Calculated properties

Task: estimate the transition-state theory on r2SCAN+rVV10 result for a single Ru adatom on Cu(100) with Ag in a quarter of its top layer (remark: not checked against measurements; the adatom is metastable, as it's lower once it enters or rearranges the surface; the added element's arrangement is assumed; the prefactor is assumed, and may be tenfold off).
Answer: adatom-surface atom exchange rate per path at 25 °C 340000 s⁻¹, adatom-surface atom exchange rate per path at 100 °C 9.1e+06 s⁻¹, adatom-surface atom exchange rate per path at 250 °C 3.9e+08 s⁻¹ and adatom-surface atom exchange rate per path at 400 °C 3.1e+09 s⁻¹

Q: What does transition-state theory on RPBE with r2SCAN+rVV10's prefactor give for an isolated Ru adatom on Ta(100) (remark: the same calculation in r2SCAN+rVV10 missed its lab check on barriers; the prefactor is assumed, and may be tenfold off)?
A: The adatom-surface atom exchange rate per path at 25 °C is 8.4e-26 s⁻¹, the adatom-surface atom exchange rate per path at 100 °C is 3e-18 s⁻¹, the adatom-surface atom exchange rate per path at 250 °C is 1.2e-09 s⁻¹ and the adatom-surface atom exchange rate per path at 400 °C is 7.2e-05 s⁻¹.

Q: What does transition-state theory on PBEsol with r2SCAN+rVV10's prefactor give for a single Ru adatom on one layer of pseudomorphic Ag on Mo(110) (remark: not checked against measurements; the clean slab's structure differs between functionals; the added element's arrangement is assumed; the prefactor is assumed, and may be tenfold off)?
A: The adatom-surface atom exchange rate per path at 25 °C is 0.014 s⁻¹, the adatom-surface atom exchange rate per path at 100 °C is 10 s⁻¹, the adatom-surface atom exchange rate per path at 250 °C is 19000 s⁻¹ and the adatom-surface atom exchange rate per path at 400 °C is 1.2e+06 s⁻¹.

Task: estimate the transition-state theory on PBEsol with r2SCAN+rVV10's prefactor result for a single Mo adatom on Cu-substituted W(110) (Cu in 1/4 of the top layer) (remark: not checked against measurements; the added element's arrangement is assumed; the prefactor is assumed, and may be tenfold off).
Answer: adatom-surface atom exchange rate per path at 25 °C 2.4e-05 s⁻¹, adatom-surface atom exchange rate per path at 100 °C 0.061 s⁻¹, adatom-surface atom exchange rate per path at 250 °C 470 s⁻¹ and adatom-surface atom exchange rate per path at 400 °C 67000 s⁻¹

Task: estimate the transition-state theory on RPBE with r2SCAN+rVV10's prefactor result for a single Co adatom on one layer of pseudomorphic Cu on Ru(0001) (remark: not checked against measurements; the added element's arrangement is assumed; the prefactor is assumed, and may be tenfold off).
Answer: adatom-surface atom exchange rate per path at 25 °C 120000 s⁻¹, adatom-surface atom exchange rate per path at 100 °C 3.5e+06 s⁻¹, adatom-surface atom exchange rate per path at 250 °C 1.7e+08 s⁻¹ and adatom-surface atom exchange rate per path at 400 °C 1.4e+09 s⁻¹

Q: What does transition-state theory on RPBE give for an isolated Mo adatom on Al(100) (remark: the same calculation in r2SCAN+rVV10 missed its lab check on barriers; the adatom is metastable, as it's lower once it enters or rearranges the surface; functionals disagree on its spin; the prefactor is assumed, and may be tenfold off)?
A: The adatom-surface atom exchange rate per path at 25 °C is 8.6e+10 s⁻¹ and the adatom-surface atom exchange rate per path at 100 °C is 2.5e+11 s⁻¹.